rhombohedral CaZrO<sub>3</sub> [R3c, rhombohedral], (11-20) slab, 5.6 Å thick layer; HSE06; E<sub>vac</sub> − E<sub>CBM</sub> 1.73 eV
monoclinic KNaZnO<sub>2</sub> [C2/c, monoclinic]; SCAN+rVV10 (remark: doubtful: it includes the strain energy of another functional's geometry); formation enthalpy -1.59 eV per atom
rhombohedral AgCu<sub>8</sub> [R-3, rhombohedral]; PBEsol; lowest optical phonon frequency at Γ (imaginary shown as negative) 90.24 cm-1
Ta3AlC2 [P63/mmc], Cd substituting for Ta (3-fold site), 1 in 24; HSE06; electronic DOS in a window of about ±0.4 eV centered on the Fermi energy 0.178 states/eV per atom
monoclinic Mn<sub>2</sub>As<sub>2</sub>O<sub>7</sub> [C2/m, monoclinic]; HSE06 (remark: not the ground state); shortest interatomic distance 1.670 Å
monoclinic InAl<sub>2</sub>Sb<sub>3</sub> [Pm, monoclinic]; r2SCAN; unit-cell edge length a 7.712 Å; cell parameter along the b axis 4.455 Å; cell parameter along the c axis 10.90 Å
Pd8SnSb2 [C2/m], (100) surface, 13.8 Å film; r2SCAN; vacuum work function 4.65 eV
tetragonal Cs<sub>6</sub>KNaS<sub>4</sub> [I-42m, tetragonal]; BEEF-vdW; reciprocal of the direction-averaged inverse hole effective mass 2.494 m₀; highest Γ-point phonon frequency of the simulation cell 167.5 cm-1
monoclinic CaOBr [C2/m, monoclinic], 2D sheet, thickness 1 layer; r²SCAN+D3(BJ); cleavage energy E<sub>cl</sub> 0.21 J/m2
orthorhombic LaO<sub>2</sub> [Amm2, orthorhombic], (010) slab, 5.6 Å thick layer; HISS; ionization potential 6.41 eV
cubic Ba<sub>2</sub>Sr<sub>6</sub>Au [Fm-3m, cubic]; HSE03; calculated electronic band gap 0.00 eV
tetragonal TiCo<sub>6</sub>Al [P4/mmm, tetragonal]; r2SCAN (remark: doubtful); electronic DOS in a window of about ±0.4 eV centered on the Fermi energy 0.713 states/eV per atom; spin polarisation near the Fermi level -64.17 %; largest local magnetic moment (spin contribution) 1.541 μB